| Crystal | Space group | System | Functional | Result |
|---|---|---|---|---|
| AgCd₂AlSe₄ | I4̄2m | temperature: 300, carriers: holes, doping: 19 | r²SCAN | AMSET p-type PF_best/PF_worst at room temperature and the optimal doping for the best axis 2.1; p-type zT_max at room temperature for an assumed κ_lat 0.24; hole deformation potential Ξh 1.4 eV; optical dielectric constant (AMSET input) 6.3; ε_static as supplied to AMSET 9.5 |
| LaMgBi₂ | P4/nmm | gap: HSE06, wavelength: 248, period: 100, width: 30, height: 150 | PBEsol, with independent particles | index of refraction of the film at 248 nm 1.20; optical constant k of the film at 248 nm 2.63 |
| magnesium metaborate | P2₁/c | - | r²SCAN | calculated Eg 6.99 eV |
| LuAl3C3 | Pbca | - | HSE06 | calculated Eg 0.73 eV |